First-principles data

Q: What does r2SCAN+rVV10 give for the hexagonal Hf5Ge3(10-10)/zircon-type HfSiO4(101) interface (remark: this method failed a lab check: work of separation)?
A: The work of separation is 2.17 J m⁻².

Task: estimate the r2SCAN+rVV10 result for the orthorhombic Rb2S3(100)/ferroelectric orthorhombic ZrO2(110) interface.
Answer: work of separation 0.74 J m⁻², smallest cross-interface atomic separation 2.62 Å and interface dipole potential step ΔV 1.15 eV

Q: What does r2SCAN+rVV10 give for the tetragonal AlGaAs2(001) [zincblende (100)]/tetragonal AgLaOS(001) interface?
A: The work of separation is 1.59 J m⁻², the smallest cross-interface atomic separation is 2.30 Å and the interface dipole potential step ΔV is 0.13 eV.

Task: estimate the r2SCAN+rVV10 with HSE06 band edges result for monoclinic MoO2(010) deposited on palmierite-type Ba3V2O8(0001) (remark: this method failed a lab check: a barrier's change between two metals on one substrate).
Answer: Schottky barrier height for electrons 4.53 eV and Schottky barrier height for holes 0.81 eV

Q: What does r2SCAN+rVV10 give for the rock-salt NdN(100)/orthorhombic AlGaN2(010) [wurtzite (10-10)] interface?
A: The work of separation is 1.33 J m⁻², the smallest cross-interface atomic separation is 2.02 Å and the interface dipole potential step ΔV is -1.77 eV.

Task: estimate the r2SCAN+rVV10 with HSE06 band edges result for P63/mmc WSe2(0001) on P4mm BaTiO3(100).
Answer: valence band lineup (WSe2 measured from BaTiO3) 1.96 eV and conduction band lineup (WSe2 measured from BaTiO3) 0.09 eV

Q: What does HSE06 with r2SCAN's spin-orbit shift give for a vertical SbI3/GaSe heterostructure of monolayers?
A: The calculated energy gap of GaSe is 2.983 eV and the calculated energy gap of SbI3 is 2.416 eV.

Task: estimate the r²SCAN result for crystalline TcW on amorphous ZrO2 with 4.5 O/nm² between them (remark: a learned potential made the glass; this method failed its lab check).
Answer: gate electrode EWF 4.364 eV

Q: What does r²SCAN give for amorphous Sc0.6Mg0.4O1.3 on 4H-SiC (remark: a learned potential made the glass)?
A: The insulator mass density ρ is 3.403 g/cm3 and the ε∞ of the gate dielectric is 3.700.

Task: estimate the HSE result for As substituting for Si at the MoSi2(110)/Si(111) interface (1.95×10¹⁴ cm⁻²) (remark: the contact is strongly strained; an idealized interface; the same calculation in r2SCAN failed its lab check).
Answer: energy change on moving the impurity from the main interface site to a substitutional site in the silicon interior 0.61 eV, energy at the substitutional site in the third Si atomic layer relative to the main interface site 0.49 eV, energy of the Si-site substitutional defect in the first atomic layer on the MoSi2 side, relative to the primary interface site 0.00 eV and energy for Si-site substitution in the MoSi2 interior with respect to the main interfacial site 1.14 eV

Task: estimate the r2SCAN+rVV10 result for the tetragonal Hf2Ge(211)/orthorhombic BaPd(010) interface.
Answer: work of separation 1.43 J m⁻², smallest cross-interface atomic separation 2.60 Å and contact potential difference 2.08 eV

Task: estimate the r2SCAN+rVV10 with HSE06 band edges result for hcp Er(0001) deposited on anti-Ruddlesden-Popper Ca4P2O(001) (remark: this method failed a lab check: a barrier's change between two metals on one substrate; 4f levels left out).
Answer: Schottky barrier height for electrons -0.04 eV and Schottky barrier height for holes 2.08 eV

Task: estimate the r2SCAN with hybrid band edges result for a GaN channel with an a-Y0.6Al0.4O1.5 dielectric (remark: a learned potential made the glass).
Answer: valence band lineup (GaN measured from Y0.6Al0.4O1.5) 1.187 eV

Task: estimate the r²SCAN result for AlGaN2(000-1) covered by PdAs2.
Answer: γ_int 2.36 J m⁻²

Task: estimate the r2SCAN+rVV10 result for the layered LiNbO2(0001)/monoclinic Ta2O5(100) interface.
Answer: work of separation 1.20 J m⁻², smallest cross-interface atomic separation 1.91 Å and interface dipole potential step ΔV -2.83 eV

Q: What does r2SCAN+rVV10 give for the η′-Cu6Sn5(001)/hexagonal Tm(10-10) interface?
A: The work of separation is 2.83 J m⁻², the smallest cross-interface atomic separation is 2.59 Å and the contact potential difference is 0.82 eV.